DFT results

According to DFT-LDA, the (11-20) surface plane of trigonal AuIn₂SnBi (P3m1) (slab thickness = 4.5 Å) (remark: doubtful) has a workfunction of 4.29 eV.

According to r²SCAN, a (10-10)-oriented film of Hf₆AgSb₂ (thickness: approx. 13 Å, indexing: ordered cell) has a workfunction of 4.04 eV.

At the HSE level, the (0001) surface plane of rhombohedral Nb₄VSn₂ (R-3m) (slab thickness = 13.1 Å) shows a workfunction of 4.12 eV.

At the r²SCAN level, the (100) surface of Nb6PtGa (I4/mmm) (9.5 Å film) shows a workfunction of 4.57 eV.

According to DFT-LDA, the (101) surface plane of tetragonal Al₄Si (I4/m) (slab thickness = 13.5 Å) has a workfunction of 4.30 eV.

According to GGA-PBEsol, the (110) surface plane of tetragonal Zr₄Zn₃Al (P4/mmm) (slab thickness = 8.6 Å) has a workfunction of 3.84 eV.

According to HSE, a (010)-oriented film of Ca₂PdAu (~9 Å thick, indexed on the ordered crystal's axes, outermost Au replaced by Zn) has a workfunction of 3.08 eV.

According to DFT-LDA, the (100) surface plane of orthorhombic Ag₃Sn (Imm2) (slab thickness = 6.3 Å) has a workfunction of 4.16 eV.